Ti2ReRu (space group Fm-3m) / PET-OMat-S (machine-learned potential) / lowest zone-center optical phonon frequency (negative if imaginary) 169.1 cm^-1
ScNaZr2O6 (space group I-42m) / SevenNet-l3i5 (machine-learned potential) / lowest zone-center optical phonon frequency (negative if imaginary) -225.0 cm^-1
ordered W₀.₅Mo₀.₅Te₂, 2D slab / DFT-PBE / lowest zone-center optical phonon frequency (negative if imaginary) 71.81 cm^-1
ordered Hf₀.₅Zr₀.₅Ni₃ (space group P6̄m2) / PET-OMat-S (machine-learned potential) / lowest zone-center optical phonon frequency (negative if imaginary) 106.8 cm^-1